DFT results

vdW-DF-cx predicts that a neutral Zn-on-Pt antisite in Pt2PdZn4 (I4/mmm) (28-atom cell) has a DOS near E_F (about ±0.4 eV) of 0.284 states/eV per atom.
r2SCAN+rVV10 gives BiIn₃Sb₂S₆ (Cm) an enthalpy of formation of -0.39 eV/atom.
HSE predicts that neutral V(Pd) (6-fold site) in Ca₃Pd₇Ag₂ intermetallic (C2/m) (36-atom cell) has a DOS near E_F (about ±0.4 eV) of 0.273 states/eV per atom.
GGA-PBEsol predicts that a (100)-oriented surface of MgHg₂Zn₂Te₅ (magnesium mercury zinc telluride) (Imm2) (4.4 Å film) has a calculated electronic band gap of 1.53 eV.
GGA-PBEsol predicts that ScIn2GaAl3N7 (Cm) has an atomic volume of 12.4 A^3/atom.
r2SCAN+SOC gives neutral V(S) (4-fold site) in Sc₂HfS₄ (scandium hafnium sulfide) (Cmmm) (28-atom cell, from the pure elements) (remark: doubtful: it includes the strain energy of another functional's geometry) an E_f of 4.42 eV.
r²SCAN gives Sc2Fe3Al (P63/mmc) (remark: doubtful) an enthalpy of formation of -0.26 eV/atom.
PBEsol+DMFT gives ZrMnPt2 (I-4m2) a largest persistent d-electron local moment in the paramagnet of 3.526 μ_B and a largest instantaneous d-shell magnetic moment of 3.684 μ_B.
WC gives NaBaSrO6I (F-43m) an elastic Debye temperature θ_D of 426.4 K.
HSEsol predicts that P(Ge) in YLaGeSe (R3m) (1 in 7) (remark: doubtful: the average over energy may be far from the value at the Fermi level itself, and can even change the other way) has a DOS near E_F (about ±0.4 eV) of 0.140 states/eV per atom.
SCAN+rVV10 predicts that a (100)-oriented surface of Y₂Pt₂In intermetallic (P4/mbm) (15.4 Å film) has an electron work function of 3.40 eV.
r²SCAN gives Rb2MnHgCl6 (R-3) (remark: not the ground state; doubtful) a directionally averaged hole effective mass (harmonic mean) of 0.631 m0.
GGA-PBEsol predicts that a film, in (100) orientation, of Ta₄W intermetallic (about 7 Å thick ({210} on the underlying cubic axes)) has a DOS near E_F (about ±0.2 eV) of 0.969 states/eV per atom.
r²SCAN gives Si substituting for B in AgBGeO4 (I-4) (1 in 4) a unit cell dimension a of 4.956 Å, a c-axis length of 7.161 Å, an avg. dopant–NN distance (4 neighbors) of 1.631 Å and a change in average atomic volume of 4.967 %.
EAM (force field) gives the (10-11) surface of PdAu2 (R-3m) (6.1 Å film) a surface formation energy of 1.33 J/m².
r2SCAN+D3(BJ)-ATM predicts that MgY3Sc3Se8 (R-3m) has a DOS near E_F (about ±0.4 eV) of 0.296 states/eV per atom.
rev-vdW-DF2 predicts that a film, in (0001) orientation, of HfTa₂Nb₂ intermetallic (about 10 Å thick (on the ordered crystal's own axes), with V for the outermost Ta) has a magnetic moment per atom of 0.28 μB/atom.
GGA-PBEsol gives CaAsP₂ (P1̄) a bulk modulus B of 54 GPa.
GGA-PBEsol predicts that Rh(Ir) (next to 6 Al, 4 Ir, 2 Ru and 2 Ti) in Ti₂Ru₃Ir₃Al₄ intermetallic (Imm2) (1 in 6) has a DOS near E_F (about ±0.4 eV) of 0.281 states/eV per atom.
HSE predicts that Ga(Si) (site 6 of 9) in Si (silicon) (P2₁/m) (1 in 36) (remark: doubtful: it includes the strain energy of another functional's geometry) has a substitution energy of 1.04 eV.
PET-OMat-S (machine-learned potential) gives Ga(Cu) in SrCu₂O₂ (strontium copper oxide) (Fddd) (1 in 12) a substitution energy of 0.12 eV.
r²SCAN predicts that As substituting for S (site 3 of 3) in Y3CuGeS7 (P63) (1 in 14) has a total magnetic moment per cell of 1 μ_B and a largest single-site spin moment (m_max) of 0.247 μ_B.
GGA-PBEsol gives a film, in (110) orientation, of Ta₂WCu intermetallic (about 9 Å thick, with Rh for the outermost Cu) an electron work function of 4.84 eV.
GGA-PBEsol predicts that Pb(Tl) (site 1 of 2) in RbScTl₂I₆ (rubidium scandium thallium iodide) (R3) (1 in 6) has a calculated widest band gap in the vicinity of the Fermi level of 2.156 eV and a calculated gap between the highest occupied and lowest unoccupied levels of 0.000 eV.
GGA-PBEsol gives neutral Oᵢ in Ru₃IrCu₂Al₆ intermetallic (P4/mmm) (48-atom cell) a DOS near E_F (about ±0.4 eV) of 0.478 states/eV per atom.
MS0 predicts that Te(S) (site 2 of 2) in AgY₄SeS₂ (P2/m) (1 in 8) (remark: doubtful: it includes the strain energy of another functional's geometry) has a substitution energy of 1.57 eV.
GGA-PBEsol predicts that the (11-20) surface of RaCa2As2 (P-3m1) (12.2 Å film) has an ionization potential of 3.65 eV.
HSE gives a (110)-oriented surface of Ru₂Co₂CuAl₅ intermetallic (P4/mmm) (4.2 Å film) (remark: doubtful: it includes the strain energy of another functional's geometry) a surface formation energy of 1.88 J/m².
PET-OMat-S (machine-learned potential) gives neutral V(Ta) in HfTaC₂ (hafnium tantalum carbide) (R3̄m) (28-atom cell, from the pure elements) an E_f of 5.72 eV.
SG4 predicts that a (311)-oriented alpha-calcium fluoride surface (8.2 Å film) (remark: doubtful: it includes the strain energy of another functional's geometry) has a surface formation energy of 0.94 J/m². In the lab, CaF2 (Fm-3m) shows a surface energy of 0.45 J/m² (298 K).
GGA-PBEsol gives neutral V(Ti) (14-fold site) in Ti₄CoPd intermetallic (P4/mmm) (24-atom cell, from the pure elements) an E_f of 2.75 eV.
HSE gives the (10-10) surface of Pd2Bi (P-62m) (20.0 Å film) (remark: doubtful: it includes the strain energy of another functional's geometry) a surface formation energy of 0.82 J/m².